| Compound | Symmetry | Method | Average DOS within approximately ±0.4 eV of the Fermi level [states/eV per atom] |
|---|---|---|---|
| Fe1 Si2 | No. 123 | GGA-PBEsol | 0.407 |
| O2 Se6 Si1 Sn3 | No. 21 | GGA-PBEsol | 0.387 |